Calculated properties

## InTaS2 (P-6m2)
r2SCAN results
ħω_p (intraband, unscreened): 3.79 eV
smallest eigenvalue of the unscreened plasma frequency tensor: 2.92 eV
lowest plasmon energy: 19.82 eV
total solar absorptance of an opaque surface: 51 %
VLT (10 nm film): 52 %
energy width ΔE of the hyperbolic window: 0.26 eV

## monoclinic Ba2GaAsN (P2_1/m)
r2SCAN+rVV10 results
mean ε2 over 800–2500 nm (interband only, no Drude term): 5.0